## orthorhombic C2N2 (Pbca)
DD-RSH-CAM results
calculated band-gap energy: 8.52 eV

## La2TlIn (P4/mmm), (110) surface
r2SCAN results
specific surface energy: 0.81 J/m²